Calculated properties

DFT-r2SCAN gives substitutional Ni on the Au site (site 2 of 2) in Au3Cu (No. 59) (1 in 24) a density of states within about 0.4 eV of the Fermi level of 0.319 states/eV per atom.

optB88-vdW gives a neutral Cu-on-Ru antisite in Ru2NiCu (P4/mmm) (36-atom cell) a density of states within about 0.4 eV of the Fermi level of 1.206 states/eV per atom.

DFT-HSE06 gives a neutral Pt vacancy (4-fold site) in Ba2Pt3PdGe4 (No. 115) (30-atom cell) a density of states within about 0.4 eV of the Fermi level of 0.443 states/eV per atom.

DFT-r2SCAN gives a neutral Sn vacancy in Sr4Sn2Bi5 (P-1) (33-atom cell) a density of states within about 0.4 eV of the Fermi level of 0.437 states/eV per atom.

DFT-r2SCAN predicts that substitutional P on the Te site in Ag2Te2Se (No. 2) (1 in 14) has a density of states within about 0.4 eV of the Fermi level of 0.481 states/eV per atom.

r²SCAN+SOC gives Ba4Sr4Ca5 (No. 2) a density of states within about 0.4 eV of the Fermi level of 1.389 states/eV per atom.

vdW-DF3-opt1 predicts that LaCu2Ga3 (No. 191) has a density of states within about 0.4 eV of the Fermi level of 0.338 states/eV per atom.

LAK gives NbRu3Ge2 (No. 123) a density of states within about 0.4 eV of the Fermi level of 0.514 states/eV per atom.

DFT-HSE06 gives Mg4IrRh3 (No. 166) a density of states within about 0.4 eV of the Fermi level of 0.369 states/eV per atom.

DFT-PBEsol predicts that a neutral Nb-on-Ta antisite defect in TaNb4Si3 (No. 15) (32-atom cell) has a density of states within about 0.4 eV of the Fermi level of 0.553 states/eV per atom.

DFT-HSE06 predicts that a neutral N interstitial in Y3Al4Ge2 (P31m) (27-atom cell) has a density of states within about 0.4 eV of the Fermi level of 0.282 states/eV per atom.

AM05 gives Mg2YPt9 (No. 123) a density of states within about 0.4 eV of the Fermi level of 0.777 states/eV per atom.